Computed values

Within r²SCAN, Zr$_{6}$C$_{3}$ON$_{2}$ (No. 12) is found to have an atomic volume of 12.6 Å^3/atom.
Within r²SCAN, Sr$_{2}$LuRuO$_{6}$ double perovskite is found to have an effective electron mass in the b direction of 0.57 mₑ and a m$_{e}$*[100] of 0.68 mₑ.